Simulation summary

According to RPBE//rev-vdW-DF2, NH(ads) on Mo(110) (remark: the same calculation in rev-vdW-DF2 missed its lab check) has a formation energy (against NH3(g) and H2(g)) of -0.97 eV. At the rev-vdW-DF2 level, CH2CH2I adsorbed on the Ru(0001) surface precovered with 5.9 × 10^14 CH3/cm² (lateral cell area: 1.02 nm²) (remark: this method missed its lab check on clean surfaces; an adsorbed state may be short-lived) shows a formation energy (against CH4(g), HI(g) and H2(g)) of 1.15 eV. According to DD-PBE0, an interstitially incorporated H2 molecule in amorphous InGaZnO4 prepared by melt quenching at 3 K/ps (EF at the conduction band minimum, H2 gas reservoir, average for sites adjoining voids) (remark: a learned potential made the glass; not checked against measurements) has a formation energy (charge 0, where H2 stays whole) of 0.27 eV. According to rev-vdW-DF2, CHCHCHCO(ads) on Rh(211) (remark: this method missed its lab check) has a formation energy (against CH4(g), H2O(g) and H2(g)) of 3.70 eV.